* Fm-3m KF(100) on a F-43m CdTe(110) substrate: r2SCAN+rVV10 with HSE06 band edges barrier height for holes going from KF to CdTe -3.68 eV, barrier height for electrons going from CdTe to KF 3.43 eV
* Fm-3m LiF(100) on P4_2/mnm MgF2(110): r2SCAN+rVV10 ideal work of separation 0.627 J/m², closest atomic contact across the interface 1.85 Å, dipole potential step across the interface -2.23 eV